Calculations on a Si atom (in Cl2HSi; bonded to H and 2 Cl, and to O of the surface) of reacted SiHCl3 (split into Cl2HSi (on O) and Cl (on Ga)) on amorphous InGaZnO4 with 6.9 OH per nm² (coverage 0.86 per nm²) with PBEsol ΔSCF on r2SCAN+rVV10 geometries (remark: not checked against measurements; one small patch, and a learned potential made the glass; the surface is metastable, as it has a lower form; other products may be lower) yield a core-level Si 2p3/2 binding-energy shift (relative to Si bonded to H and 3 Cl in gaseous SiHCl3) of -1.70 eV.

Calculations on a Si atom (bonded to O and 3 C) of intact adsorbed SiMe3(OMe) on bare TiN(100) (coverage 0.86 per nm²) with RPBE ΔSCF on r2SCAN+rVV10 geometries (remark: not checked against measurements; the hole is probably overscreened in this small cell) yield a core-level Si 2p3/2 binding-energy shift (relative to Si bonded to O and 3 C in gaseous SiMe3(OMe), after adding the adsorbate-free surface's work function) of -0.90 eV.

With r2SCAN ΔSCF on r2SCAN+rVV10 geometries, we obtain for a Si atom (bonded to 3 C and Cl) of intact adsorbed SiMe3Cl on clean Ir(111) surface (at a coverage of 0.98/nm²) (remark: not checked against measurements; at best metastable, as a reacted form is lower) a core-level Si 2p3/2 binding-energy shift (relative to Si bonded to 3 C and Cl in gaseous SiMe3Cl, after adding the adsorbate-free surface's work function) of -0.37 eV, an initial-state part of the Si 2p3/2 shift (relative to Si bonded to 3 C and Cl in gaseous SiMe3Cl, after adding the adsorbate-free surface's work function) of 1.42 eV and a final-state (screening) part of the Si 2p3/2 shift (relative to Si bonded to 3 C and Cl in gaseous SiMe3Cl, after adding the adsorbate-free surface's work function) of -1.79 eV.

Calculations on a Si atom (in a molecule with no bond to the surface; bonded to 3 O and C) of intact adsorbed (3-aminopropyl)triethoxysilane on amorphous SiO₂ bearing 4.1 OH groups per square nanometer (at a coverage of 0.69/nm²) with PBEsol ΔSCF on r2SCAN+rVV10 geometries (remark: not checked against measurements; one small patch, and a learned potential made the glass; the surface is metastable, as it has a lower form) yield a core-level Si 2p3/2 binding-energy shift (relative to Si bonded to 3 O and C in gaseous APTES) of 0.71 eV.

With PBEsol ΔSCF on r2SCAN+rVV10 geometries, we obtain for a Si atom (bonded to N and 3 C) of intact adsorbed SiMe3(NEt2) on clean Mo(110) surface (at a coverage of 0.89/nm²) (remark: not checked against measurements; the hole is probably overscreened in this small cell) a core-level Si 2p3/2 binding-energy shift (relative to Si bonded to N and 3 C in gaseous SiMe3(NEt2), after adding the adsorbate-free surface's work function) of 0.22 eV.

With RPBE ΔSCF on r2SCAN+rVV10 geometries, we obtain for a Si atom (in C5H16NSi2; bonded to N and 2 C, and to 2 W of the surface) of reacted SiMe3(NHSiMe3) (split into C5H16NSi2 (on W) and CH3 (on W)) on clean W(110) surface (at a coverage of 0.88/nm²) (remark: not checked against measurements; other products may be lower) a core-level Si 2p3/2 binding-energy shift (relative to Si bonded to N and 3 C in gaseous SiMe3(NHSiMe3), after adding the adsorbate-free surface's work function) of -0.85 eV.

Calculations on a Si atom (in F2Si; bonded to 2 F, and to N and Si of the surface) of reacted SiF2 (turned into F2H2NSi (with NH2 from the slab, on Si)) on β-Si₃N₄ (0001) facet functionalized with NH₂ at 6.0/nm² and NH at 6.0/nm² (at a coverage of 0.67/nm²) with HSE06 ΔSCF on r2SCAN+rVV10 geometries (remark: not checked against measurements; other products may be lower) yield a core-level Si 2p3/2 binding-energy shift (relative to Si bonded to 2 F in gaseous SiF2) of -4.27 eV.

With PBEsol ΔSCF on r2SCAN+rVV10 geometries, we obtain for a Si atom (bonded to C and 3 Cl, and to O of the surface) of intact adsorbed Si(nPr)Cl3 on hydroxylated monoclinic HfO2(-111), with 2.3 terminal OH and 2.3 bridging OH per nm² (coverage 0.76 per nm²) (remark: not checked against measurements; at best metastable, as a reacted form is lower) a core-level Si 2p3/2 binding-energy shift (relative to Si bonded to C and 3 Cl in gaseous Si(nPr)Cl3) of -0.97 eV.

Calculations on a Si atom (in C3H9Si; bonded to 3 C, and to S of the surface) of the adsorbed product of the step S-H* + SiMe3(NMe2) → S-SiMe3* + HNMe2 on SH- and H-passivated Ge(100)-2×1 (one of each per dimer, SH lining one side of the row and H the other) (at a coverage of 0.78/nm²) with r2SCAN ΔSCF on r2SCAN+rVV10 geometries (remark: not checked against measurements; the product may have lower forms) yield a core-level Si 2p3/2 binding-energy shift (relative to Si bonded to N and 3 C in gaseous SiMe3(NMe2)) of -0.43 eV, an initial-state part of the Si 2p3/2 shift (relative to Si bonded to N and 3 C in gaseous SiMe3(NMe2)) of 1.21 eV and a final-state (screening) part of the Si 2p3/2 shift (relative to Si bonded to N and 3 C in gaseous SiMe3(NMe2)) of -1.64 eV.

With PBEsol ΔSCF on r2SCAN+rVV10 geometries, we obtain for a Si atom (bonded to 2 H and 2 N) of intact adsorbed SiH2(NMe2)2 on amorphous Al₂O₃ bearing 7.2 OH groups per square nanometer (at a coverage of 0.90/nm²) (remark: not checked against measurements; one small patch, and a learned potential made the glass; the surface is metastable, as it has a lower form) a core-level Si 2p3/2 binding-energy shift (relative to Si bonded to 2 H and 2 N in gaseous SiH2(NMe2)2) of 0.35 eV.

With PBEsol ΔSCF on r2SCAN+rVV10 geometries, we obtain for a Si atom (in CH3Cl2Si; bonded to C and 2 Cl, and to Ru of the surface) of reacted SiMeCl3 (split into CH3Cl2Si (on Ru) and Cl (on Ru)) on clean Ru(0001) surface (at a coverage of 0.99/nm²) (remark: not checked against measurements; other products may be lower) a core-level Si 2p3/2 binding-energy shift (relative to Si bonded to C and 3 Cl in gaseous SiMeCl3, after adding the adsorbate-free surface's work function) of -2.99 eV.

Calculations on a Si atom (in C3H9Si; bonded to 3 C, and to O of the surface) of the adsorbed product of the step SiMe3(NMe2) → SiMe3* + NMe2* on bare TiO₂ anatase (101) surface (at a coverage of 0.86/nm²) with PBEsol ΔSCF on r2SCAN+rVV10 geometries (remark: not checked against measurements; the product may have lower forms) yield a core-level Si 2p3/2 binding-energy shift (relative to Si bonded to N and 3 C in gaseous SiMe3(NMe2)) of 0.37 eV.